DFT results

[DFT (PBEsol)] Tl2GeTe [I-42d]: volume = 34.5 Å³ per atom
[HSE06 hybrid DFT] Sr2IrPtGa4 [Amm2]: calculated band gap = 0.00 eV
[DFT (PBEsol)] C₅HfNb₄ [R3̄m]: formation energy = -0.73 eV per atom
[r2SCAN meta-GGA] Hf₄RhZr [P4/mmm]: volume = 20.7 Å³ per atom